| compound | system | functional | remark | result |
|---|---|---|---|---|
| gaseous Ge(C5Me5)2 | - | PBE0-D3(BJ) | - | total dipole moment 0.30 D; E(HOMO) -5.31 eV; computed ε_LUMO − ε_HOMO 4.99 eV; zero point energy 1160.4 kJ/mol; standard entropy S° at 298 K 725 J/(mol K); harmonic vibrational frequency of the most intense IR band 3034 cm⁻¹ |
| gaseous RhF5, the monomer of Rh4F20 | from the crystal with space group P21/c, 2 formula units per primitive cell | rev-vdW-DF2 | a free molecule has an imaginary mode; a free molecule's electronic state is unsure | total dipole moment 1.16 D |
| gaseous Mg(MeCp)2 | - | PBE0-D3(BJ) | - | total dipole moment 0.36 D; E(HOMO) -6.06 eV; computed ε_LUMO − ε_HOMO 5.77 eV; zero point energy 584.3 kJ/mol; standard entropy S° at 298 K 471 J/(mol K); harmonic vibrational frequency of the most intense IR band 778 cm⁻¹ |
| gaseous W(SiH2Cl)Cl(CO)5 | - | ωB97X-D3(BJ) | - | permanent dipole moment 1.53 D |
| lithium–manganese neutral-atom pair in isolation | lowest-lying state found, taken as positive with the positive pole at Mn | scalar-relativistic r2SCAN | - | μ at 1.3 Å separation -1.34 D; μ at 1.4 Å separation -1.44 D; μ at 1.5 Å separation -1.62 D; μ at 1.6 Å separation -1.77 D; μ at 1.8 Å separation -1.86 D; μ at 2 Å separation -1.88 D |
| gaseous ZrCl(NH2)2 | name: diamidochlorozirconium | ωB97M-V without VV10//ωB97X-D3(BJ) | - | total dipole moment 3.14 D |
| gaseous GaCl3(NHMe2) | name: trichloro(dimethylamine)gallium | ωB97M-V without VV10//ωB97X-D3(BJ) | - | total dipole moment 6.54 D |
| gaseous BMe3(PMe3) | - | PBE0-D3(BJ) | - | total dipole moment 4.91 D; E(HOMO) -7.11 eV; computed ε_LUMO − ε_HOMO 6.67 eV; zero point energy 602.1 kJ/mol; standard entropy S° at 298 K 450 J/(mol K); harmonic vibrational frequency of the most intense IR band 3074 cm⁻¹ |
| an isolated pair of neutral Mn and Mo atoms | lowest electronic state found, positive if the Mo end is positive | scalar-relativistic r2SCAN | - | μ at 2 Å separation 1.26 D; μ at 2.2 Å separation 0.85 D |
| gaseous TaCl4I | - | PBE0-D3(BJ) | - | total dipole moment 0.46 D; E(HOMO) -8.07 eV; computed ε_LUMO − ε_HOMO 4.35 eV; zero point energy 15.4 kJ/mol; standard entropy S° at 298 K 425 J/(mol K); harmonic vibrational frequency of the most intense IR band 369 cm⁻¹ |
| gaseous VCl3(SMe) | - | PBE0-D3(BJ) | - | total dipole moment 2.75 D; E(HOMO) -7.72 eV; computed ε_LUMO − ε_HOMO 3.55 eV; zero point energy 113.8 kJ/mol; standard entropy S° at 298 K 423 J/(mol K); harmonic vibrational frequency of the most intense IR band 496 cm⁻¹ |
| gaseous Hf(nPr)4 | - | PBE0-D3(BJ) | - | total dipole moment 0.17 D; E(HOMO) -6.69 eV; computed ε_LUMO − ε_HOMO 6.27 eV; zero point energy 962.8 kJ/mol; standard entropy S° at 298 K 645 J/(mol K); harmonic vibrational frequency of the most intense IR band 3092 cm⁻¹ |
| gaseous Bi(OMe)2 | name: dimethoxobismuth | ωB97M-V without VV10//ωB97X-D3(BJ) | - | total dipole moment 1.30 D |
| gaseous MoCl(CO)4 | name: tetracarbonylchloromolybdenum | ωB97M-V without VV10//ωB97X-D3(BJ) | - | total dipole moment 2.07 D |
| gaseous Si(OH)(NH2)(OSiH3)2 | - | ωB97X-D3(BJ) | - | permanent dipole moment 1.71 D |
| gaseous W(iPr)F5 | name: pentafluoro(isopropyl)tungsten | ωB97M-V without VV10//ωB97X-D3(BJ) | - | total dipole moment 3.03 D |
| gaseous Mo(CO)4(PF3) | name: tetracarbonyl(trifluorophosphine)molybdenum | ωB97M-V without VV10//ωB97X-D3(BJ) | - | total dipole moment 2.82 D |
| gaseous SeO2Cl | name: chlorodioxoselenium | ωB97M-V without VV10//ωB97X-D3(BJ) | - | total dipole moment 2.04 D |
| gaseous W(CO)(PH3) | name: carbonyl(phosphine)tungsten | ωB97M-V without VV10//ωB97X-D3(BJ) | - | total dipole moment 4.67 D |
| helium–nitrogen neutral-atom pair in isolation | lowest-lying state found, taken as positive with the positive pole at N | scalar-relativistic r2SCAN | - | μ at 0.6 Å separation -2.52 D; μ at 0.7 Å separation -2.56 D; μ at 0.8 Å separation -2.48 D; μ at 0.9 Å separation -2.31 D; μ at 1 Å separation -2.07 D; μ at 1.1 Å separation -1.81 D |
| an isolated pair of neutral Sr and Sb atoms | lowest electronic state found, positive if the Sb end is positive | scalar-relativistic r2SCAN | - | μ at 0.3 Å separation -1.15 D; μ at 0.35 Å separation -3.16 D; μ at 0.4 Å separation 0.05 D; μ at 0.45 Å separation 0.19 D; μ at 0.5 Å separation -2.51 D; μ at 0.6 Å separation -3.66 D |
| gaseous SbOF3 | name: trifluorooxoantimony | ωB97M-V without VV10//ωB97X-D3(BJ) | - | total dipole moment 0.88 D |
| gaseous Zr(NEtMe)3 | name: tris(ethylmethylamido)zirconium | ωB97M-V without VV10//ωB97X-D3(BJ) | - | total dipole moment 0.39 D |
| gaseous thd | name: the neutral radical of the 2,2,6,6-tetramethyl-3,5-heptanedionato ligand | ωB97M-V without VV10//ωB97X-D3(BJ) | - | total dipole moment 2.76 D |